Simulation summary

According to DFT (PBEsol), Ca$_3$Se$_2$Te (P-3m1, trigonal) has a CBM effective mass of 0.36 m0.

According to hybrid DFT (HSE06), CsScCdBr6 (P312) (remark: doubtful) has a CBM effective mass of 0.98 m0.

At the mBEEF level, InAl4P3As2 (I-4m2) shows a CBM effective mass of 0.41 m0.

According to PBEsol+D4, Li$_6$OTe$_2$ (P-3m1, trigonal) has a CBM effective mass of 0.59 m0.

At the vdW-DF level, ordered Rb$_{0.5}$Li$_{0.5}$I (Immm, orthorhombic) shows a CBM effective mass of 0.33 m0.

At the DFT (r2SCAN) level, SnSr$_6$O$_8$ (Fm-3m, cubic) shows a CBM effective mass of 0.40 m0.

At the DFT (r2SCAN) level, Co$_4$As$_3$PSeS$_3$ (R3, rhombohedral) shows a CBM effective mass of 3.83 m0.

According to HLE17, TaAlPbSrO$_6$ (F-43m, cubic) (remark: doubtful) has a CBM effective mass of 1.32 m0.

According to GLLB-SC, magnesium cyanamide (R-3m, rhombohedral) (pressurized to 12 GPa) (remark: doubtful: the differences between the cells may be largely numerical noise or rounding) has a CBM effective mass of 1.10 m0.

According to HISS, Zn3In3AsP2Te3 (Cm) has a CBM effective mass of 0.10 m0.

According to DFT (r2SCAN), BiSb$_5$WO$_{12}$ (P1, triclinic) (remark: doubtful) has a CBM effective mass of 1.19 m0.

At the optB86b-vdW level, lithium orthoniobate (I-42m, tetragonal) shows a CBM effective mass of 2.73 m0.

According to HISS, ordered Ga$_{0.75}$Al$_{0.25}$P$_{0.75}$Sb$_{0.25}$ (R3m, rhombohedral) has a CBM effective mass of 0.22 m0.

At the DFT (PBEsol) level, ScAg$_5$F$_8$ (C2/m, monoclinic) shows a CBM effective mass of 0.55 m0.

According to r²SCAN+D3(BJ)-ATM, ZnC$_4$H$_4$Se$_4$ (C2, monoclinic) (remark: doubtful) has a CBM effective mass of 1.86 m0.

According to DFT (r2SCAN), HgGaAlTe2SSe (P1) (remark: doubtful) has a CBM effective mass of 0.20 m0.

According to DFT (r2SCAN), Ba2AsI (R-3m) has a CBM effective mass of 0.45 m0.

According to DFT (PBEsol), CuBSSe (Cc, monoclinic) has a CBM effective mass of 0.43 m0.

According to DFT (r2SCAN), half-Heusler IrTiSb has a CBM effective mass of 0.66 m0.

According to r²SCAN+D3(BJ), AlNaP$_2$Se$_6$ (C2, monoclinic) has a CBM effective mass of 0.34 m0.

At the HLE17 level, BSi$_2$P (I-42d, tetragonal) (remark: doubtful) shows a CBM effective mass of 0.37 m0.

According to DFT (r2SCAN), Y2AgAuS4 (Pm) (remark: doubtful) has a CBM effective mass of 0.36 m0.

According to DFT (PBEsol), Ba$_4$SbICl$_4$ (Cm, monoclinic) has a CBM effective mass of 0.78 m0.

At the rVV10 level, CdAt2 (P42/nmc) shows a CBM effective mass of 0.11 m0.